First-principles data

Within hybrid DFT (HSE06), interstitial Hf in monoclinic HfO2 (space group P21/c) (net spin 1 μB at charge +3 and 0 μB at charge +2) (remark: the host also self-traps holes; such energies were too low in their lab check) is found to have an Eem for hole capture at q = +2 (vertical, if radiative) of 3.11 eV and a vertical excitation energy from the VBM to the defect level, initial charge state +3 of 4.70 eV.
H_i-F_O in alpha-aluminium oxide (space group R-3c) (charge -2, C1 symmetry, local vibrational mode: the 2nd highest of 3, a bend or wag of H across its bonds to Al and Al) was studied in DFT (r2SCAN), where its harmonic wavenumber equals 1371 cm-1, its harmonic vibrational frequency (80-site supercell, single k-point) equals 1390 cm-1 and its ω_harm (defect H → D) equals 1002 cm-1.
N_O in HZO (HfZrO4) (space group Pc) (polar orthorhombic phase, Hf and Zr in alternate (001) planes, charge +3, on the O site with 2 Zr at 2.04 to 2.16 Å and 1 Hf at 2.13 Å, atom: O with 1 N at 1.45 Å, 2 Hf at 2.13 to 2.22 Å and 1 Zr at 2.58 Å, 1.4 Å from the defect) was studied in HSE06 ΔSCF on r²SCAN geometries (remark: such values missed their lab check), where its O 1s binding energy shift with respect to the corresponding site in the pristine bulk equals 2.99 eV and its O 1s core-level binding energy shift relative to the average over O sites in the perfect crystal equals 2.75 eV.
Within rev-vdW-DF2, a 6-atom Pt cluster on Si(111), with one CH3 on each top Si atom (lowest form found, unreacted with the surface) (remark: the same calculation in r2SCAN+rVV10 missed its lab check; a larger cell may hold a lower, longer shape; rests on an intact structure that is metastable against reacting with the surface; the program warned about an electronic state) is found to have a cohesive energy per atom of the adsorbed cluster, including its bonding to the surface, vs. free atoms (positive = bound) of 3.52 eV.
Within transition-state theory on rev-vdW-DF2//r²SCAN+rVV10, the reaction [C4H10O3Si]H* + Ru(EtCp)2 → [C4H10O3Si]Ru(EtCp)* + EtCpH (Ru(EtCp)2 = bis(ethylcyclopentadienyl)ruthenium) at a full inhibitor layer of butyltrihydroxysilane (bound by Si(nBu)(OH)3 → SiC4H11O3* + H*; 2.8 per nm²) on methylated a-SiO2 (SiOCH model) with 2.8 Si-CH3 and 1.4 OH per nm² (supercell area 1.45 nm², p_gas = 10 Pa) (remark: not checked against measurements; one patch of a glass that a learned potential made; the slab may have a lower form; with estimated vibrations) is found to have a log10 of the net rate per site in s⁻¹ at 150 °C, ignoring competing reactions of -21.5, a log10 of the net rate per site in s⁻¹ at 250 °C, ignoring competing reactions of -16.9 and a log10 of the net rate per site in s⁻¹ at 350 °C, ignoring competing reactions of -14.3.
Within LAK on r²SCAN geometries, a Ga atom (neighbours O at 1.89, 1.90 and 1.91 Å; nearest metal Zn at 2.99 Å; 1.64 Å from the defect) with the most spin in its sphere at an O vacancy (charge +1; the missing O was bonded to 1 In, 1 Ga and 2 Zn; nearest metals Ga at 1.6 Å, Zn at 1.9 Å, Zn at 2.3 Å, In at 2.7 Å and Ga at 3.5 Å) in amorphous In-Ga-Zn oxide (In:Ga:Zn = 1:3:2) (remark: a learned potential made the glass; this form is never the stable one in HSE06) is found to have a l = 0 component of the spin population in the atom's PAW augmentation sphere of 0.145 electrons, a spin-up minus spin-down p occupancy of the atom's PAW sphere of 0.118 electrons and a spin-up minus spin-down d occupation in the atom's PAW sphere of 0.003 electrons.
A Zn atom (bonded to 4 O; 3.46 Å from the defect) at an O vacancy (charge 0; the missing O was bonded to 2 In and 2 Zn; nearest metals Zn at 1.6 Å, In at 2.0 Å, Zn at 2.2 Å, In at 2.6 Å and Zn at 2.7 Å) in In-Zn-O in the amorphous phase (In:Zn at. ratio 1:3) was studied in DFT (r2SCAN) (remark: not checked against measurements; a learned potential made the glass; it may ionize in a larger cell; with the core hole its sign may differ), where its Zn 1s binding energy shift in the initial-state approximation, relative to the Zn mean in the pristine film equals -0.20 eV and its ΔEB(Zn 1s, initial state) with respect to the same site in the defect-free cell equals 0.01 eV.
the gas-phase electron-impact dissociative ionization RuO + e⁻ → O⁺ + Ru + 2e⁻ was studied in ωB97M-V//ωB97X-D3(BJ) (remark: not checked against measurements; an atom's spin-orbit lowering may be too small), where its thermochemical threshold Eth(0 K) equals 18.44 eV.
Within DD-PBE0, an O vacancy in amorphous In-Ga oxide (In:Ga = 1:5) (remark: a learned potential made the glass; may be too deep; leaves out levels buried in the valence band) is found to have a SD over sites of the filled KS defect level, q = 0 of 0.44 eV.
Rh(acac)(CO) + HCl → RhH(acac)Cl(CO) (gas-phase oxidative addition) (acac: acetylacetonate) was studied in r²SCAN-D4 on a saddle from the learned potential OrbMol-v2 (remark: not checked against measurements; DFT didn't confirm this saddle), where its transition-state energy without ZPE or thermal corrections vs. the free reactants (singlet route, step 2 of 2) equals -105.8 kJ/mol.
The reaction [C5H7O2]* + MoO2Br2 → Br* + [C5H7O2]MoO2Br at a full inhibitor layer of acetylacetone (enol) (bound by Hacac + NH2* → C5H7O2* + NH3; 3.4 per nm²) on non-crystalline Si3N4 with 4.3 surface NH2 and 4.3 surface NH per square nanometer (supercell area 1.16 nm², p_gas = 10 Pa) was studied in transition-state theory on optB88-vdW//r²SCAN+rVV10 (remark: not checked against measurements; a higher saddle may lie on the way; its edge-sharing tetrahedra may be unusually reactive; one patch of a glass that a learned potential made; the slab has a lower form; with estimated vibrations), where its log10 of the net rate per site in s⁻¹ at 250 °C, ignoring competing reactions equals -23.3, its log10 of the net rate per site in s⁻¹ at 400 °C, ignoring competing reactions equals -18.2 and its log10 of the net rate per site in s⁻¹ at 550 °C, ignoring competing reactions equals -14.9.
Within DFT (r2SCAN), a Zn atom (bonded to 4 O; 3.26 Å from the defect) at an O vacancy (charge 0; the missing O was bonded to 2 In and 1 Ga; nearest metals Ga at 1.8 Å, In at 1.8 Å, In at 2.7 Å, Ga at 2.9 Å and Zn at 3.3 Å) in amorphous InGaZnO4 of low density (5.53 g/cm³) (remark: not checked against measurements; a learned potential made the glass; with the core hole its sign may differ) is found to have a Zn 1s binding energy shift in the initial-state approximation, relative to the Zn mean in the pristine film of -0.10 eV and a ΔEB(Zn 1s, initial state) with respect to the same site in the defect-free cell of -0.12 eV.
Cr on Mo's site at the coherent twin boundary on (112) in Mo (space group Im-3m) was studied in PBEsol on r²SCAN geometries (remark: not checked against measurements; the guest's magnetic state differs between sites; this method finds another magnetic state), where its E_seg at the site nearest the fault plane, negative for binding equals 0.098 eV and its segregation energy at the lowest-energy site near the fault (negative = bound) equals -0.060 eV.
Within r²SCAN+rVV10//rev-vdW-DF2, atomic H adsorbed on Ru/Si-terminated CsCl-type RuSi(110) (remark: the same calculation in rev-vdW-DF2 missed its lab check) is found to have an energy of formation from H2(g) of -0.28 eV.
an adlayer of SiCl on Si-terminated CoSi2(111) (1.12 nm² cell) was studied in rev-vdW-DF2, where its work function at a coverage of 9.9 per nm² equals 5.43 eV and its average net Bader charge on each adsorbate at 9.9 nm^-2 equals 0.06 e.
the reaction AlHI2* → AlHI* + I* on Al/Sc-terminated Al3Sc(111) was studied in harmonic transition-state theory on rev-vdW-DF2 (remark: this method missed its lab check on barriers), where its log10 k_fwd (s⁻¹) at 200 °C equals 11.1, its log10 k_fwd (s⁻¹) at 300 °C equals 11.3, its log10 k_fwd (s⁻¹) at 400 °C equals 11.5, its base-10 logarithm of the per-site reverse rate constant in s⁻¹ at 300 °C and unit coverages equals 10.1 and its log10 of the reactive sticking probability at 300 °C equals 0.0.
the elementary step Al(CH3)F2* + * → Al(CH3)F* + F* on Rh(211) was studied in harmonic transition-state theory on optB88-vdW//rev-vdW-DF2 (remark: the same calculation in rev-vdW-DF2 missed its lab check on barriers), where its log10 k_fwd (s⁻¹) at 200 °C equals 2.9, its log10 k_fwd (s⁻¹) at 300 °C equals 4.7, its log10 k_fwd (s⁻¹) at 400 °C equals 5.9, its base-10 logarithm of the per-site reverse rate constant in s⁻¹ at 300 °C and unit coverages equals 11.1 and its log10 of the reactive sticking probability at 300 °C equals 0.0.
Within r²SCAN-D4//ωB97X-D3(BJ), the gas-phase dissociative ionization e⁻ + GeMe2(OMe)2 → GeMe(OMe)2⁺ + CH3 + 2 e⁻ (remark: not checked against measurements) is found to have a thermochemical threshold Eth(0 K) of 9.81 eV.
the O-site N dopant in a-Ga2O3 (on a threefold-coordinated O site with Ga neighbors at 1.90, 1.90 and 1.98 Å in the pristine host) was studied in HSE06 (relaxed in HSE06) (remark: a learned potential made the glass; not checked against measurements, and a related check on crystals missed; one site in one model), where its O-vacancy filling reaction energy vs. ½N2 (q_empty = 0, q_filled = -1, EF at CBM, favorable below zero) equals -1.24 eV and its O-vacancy filling reaction energy vs. ½N2 (q_empty = +2, q_filled = -1, EF at CBM, favorable below zero) equals -2.52 eV.
Within ωB97X-D3(BJ), the gas-phase reaction CoCp(CO) + Si(OH)(CH3)(OSiH3)2 → CoH(OSi(CH3)(OSiH3)2)Cp(CO) (second reactant: a molecular model of a silanol beside a methyl; surface modeled: a low-k organosilicate) is found to have an entropy of reaction at 298 K and 1 bar of -225.4 J/(mol K) and a zero-point energy difference (products minus reactants) of 4.5 kJ/mol.
the gas-phase dissociative electron attachment e⁻ + MoHF3 → MoHF2⁻ + F was studied in CCSD(T)//ωB97X-D3(BJ) (remark: not checked against measurements), where its thermochemical threshold Eth(0 K) equals 3.78 eV.
Within PBEsol ΔSCF on r²SCAN+rVV10 geometries, a surface Ni atom (bonded to 5 Si, and to Ga of the adsorbate; 0.1 Å below the adsorbate-free surface's top heavy atom) beside intact adsorbed GaMe3 on bare (010) surface of NiSi (space group Pnma, b < a and b < c) (coverage 0.89 × 10¹⁴ cm⁻²) (remark: its lab check passed, but had no case like this; the thin slab distorts; the surface is metastable, as it has a lower form; its calibration, in a metal, may not carry over; at best metastable, as a reacted form is lower) is found to have a Ni 2p3/2 core-electron binding energy (CEBE) from EF on a scale anchored to one measured line of 853.09 eV.
Within hybrid DFT (HSE06), Li_Zn-Cu_Zn in B4 zinc(II) oxide (lowest-energy structure taken separately for each charge) (remark: not checked against measurements) is found to have a relaxation volume ΔV_rel of the 0 charge state of -3.3 Å3, a formation energy sensitivity to equibiaxial tensile strain in the (001) plane for the defect with charge 0, ∂E_form/∂ε of 24 meV/%, a lowest slope of formation energy vs. tensile strain among defect orientations, uniaxial stress along [100], charge 0 of -1 meV/% and a highest slope of formation energy vs. tensile strain among defect orientations, uniaxial stress along [100], charge 0 of 22 meV/%.
Within harmonic transition-state theory on optB88-vdW//rev-vdW-DF2, the reaction Ru(CH3NC(CH3)NCH2)(Me-amd)(CO)2* → Ru(Me-amd)(CO)2* + CH3NC(CH3)NCH2* on Al-terminated RuAl(100) (Me-amd: N,N'-dimethylacetamidinate) (remark: the same calculation in rev-vdW-DF2 missed its lab check on barriers) is found to have a log10 k_fwd (s⁻¹) at 200 °C of 12.0, a log10 k_fwd (s⁻¹) at 300 °C of 12.2, a log10 k_fwd (s⁻¹) at 400 °C of 12.3 and a base-10 logarithm of the per-site reverse rate constant in s⁻¹ at 300 °C and unit coverages of 1.7.